First-principles data

formula & theory & transition-state Mo–Cl bond length for the bond being broken [angstrom] & magnitude of the TS imaginary frequency with the slab atoms held fixed [cm-1] & transition-state net Bader charge of the adsorbate [e] & ΔZPE‡ (forward) [eV] \\
\hline
the reaction Mo(CH3)Cl2* → Mo(CH3)Cl* + Cl* on Mo(110) & rev-vdW-DF2 & 2.89 & 33 & -1.16 & -0.01 \\